Computed values

| compound | symmetry | system | theory | remark | principal ¹³C hyperfine value (smallest in size) [MHz] | principal ¹³C hyperfine value (middle in size) [MHz] | principal ¹³C hyperfine value (largest in size) [MHz] | core-polarization part of the isotropic ¹³C hyperfine coupling [MHz] |
|---|---|---|---|---|---|---|---|---|
| C | Fd-3m | Si on C's site next to a vacancy of C, charge +1, spin 1/2, about C2h symmetry, nucleus: C with 4 C at 1.53 to 1.54 Å, 4.44 Å from the atom with the most spin, mean of 4 alike | HSE06 | - | 2.15 | 2.30 | 4.81 | -0.78 |
| 3C-SiC | F4̄3m, No. 216 | point defect Fe_Si, 3C polytype, charge +2, spin 1, about Td symmetry, nucleus: C with 4 Si at 1.88 to 1.90 Å, 4.74 Å from the atom with the most spin, mean of 12 alike | HSE06 | may be spin-contaminated | 0.89 | 0.98 | -1.47 | 1.20 |